DFT results

crystal & space group & system & functional & ħω_p (Drude) [eV] \\
\hline
tetragonal AlCrZr$_{12}$N$_{16}$ & P4/mmm & wavelength: 555, thickness: 200 & PBEsol, from the optical spectrum & 4.03 \\